DFT results

crystal; symmetry; system; theory; remark; result; experiment
Al6Ni6O18SrTi; R-3; -; HSE06; -; enthalpy of formation -2.49 eV atom⁻¹; -
Ru4Ta3; R-3; -; r2SCAN; -; enthalpy of formation -0.35 eV atom⁻¹; -
CaMo2O4; Fd-3m; -; r2SCAN+U; -; "theoretical density 5.15 g/cm^3; signed distance to the hull of all other phases (positive above) 34 meV/atom"; -
ZnTi2Te4; Fd-3m; -; r2SCAN; -; volume per atom 27.8 A^3/atom; -
CeGe2Ti; Cmcm; -; r2SCAN; the magnetic order is undecided; "largest site-resolved magnetic moment 0.97 μB; saturation magnetization 0.08 T; magnitude of the spin polarisation P at the Fermi energy 10 %; energy gain of the FM state over the most stable alternative spin configuration -2 meV per magnetic atom"; -
Mg2N8NiTi5; C2/m; -; PBEsol+DMFT at 600 K with a fixed double counting; -; magnetic-ion character at the poorer band edge in DMFT, set to 0 if gapless or if a wide band determines the gap 0.00 %; -
PSbV; Pmn21; -; r2SCAN+rVV10; -; enthalpy of formation -0.26 eV atom⁻¹; -
Co3Ni4Pt; Pmmm; -; r2SCAN; -; enthalpy of formation -0.05 eV atom⁻¹; -
Fe4Hf2ScSn4Ti; Pm; -; r2SCAN; -; bulk modulus 101 GPa; -
BaAg3GaSe4; I222; -; r2SCAN; -; volume per atom 24.3 A^3/atom; -
Pd2Te; P-62m; -; r2SCAN; -; volume per atom 18.5 A^3/atom; -
Ru2O5; C2/c; -; r2SCAN; -; "G-modulus 97 GPa; Young's modulus of elasticity 245 GPa"; -
Al5Au2Mg3; Cm; -; r2SCAN; -; volume per atom 17.7 A^3/atom; -
boric oxide; Cmcm; NM calculation; r2SCAN+rVV10; -; "theoretical density 2.44 g/cm^3; atomisation energy per atom 6.77 eV atom⁻¹"; "B2O3 (amorphous): density = 1.844 g/cm³ (291 to 298 K); B2O3 (phase not stated): cohesive energy = 3145.7 kJ/mol (298.15 K, enthalpy of atomisation at 298 K)"
Sc3AlO; Pm-3m; -; r2SCAN; -; "G-modulus 70 GPa; Young's modulus of elasticity 174 GPa"; -
FeGaIr2; P42/mmc; -; r2SCAN; -; "G-modulus 89 GPa; Young's modulus of elasticity 239 GPa"; -
As2Po2Te; R-3m; start: HSE06; G₀W₀@HSE06 with spin-orbit coupling; -; "G0W0 class margin 0.27 eV; E_inv (G0W0, negative for inverted bands) -0.43 eV; lasting inversion energy from one-shot GW -0.27 eV"; -
AgO8P2Zn2; P21/c; -; r2SCAN; -; total magnetic moment per atom 0.00 μ_B/atom; -
Al3InN4; P21; -; r2SCAN; -; enthalpy of formation -1.23 eV atom⁻¹; -
aluminium oxide; P21/c; -; r2SCAN; -; "theoretical density 3.51 g/cm^3; atomisation energy per atom 6.39 eV atom⁻¹"; "Al2O3 (corundum, R-3c): density = 4 g/cm³ (298 K); Al2O3 (phase not stated): cohesive energy = 6.39 eV per atom"
AIS; R-3m; -; r2SCAN; -; theoretical direct band gap 0.41 eV; AgInS2 (chalcopyrite, I-42d): band gap = 1.9 eV
AlAsIn2P2; P21; -; r2SCAN+rVV10; -; total magnetic moment per atom 0.00 μ_B/atom; -
O5SnSr4; P21; -; r2SCAN; -; enthalpy of formation -2.66 eV atom⁻¹; -
Ga2S5; P21; NM calculation; r2SCAN+rVV10; -; theoretical direct band gap 2.38 eV; -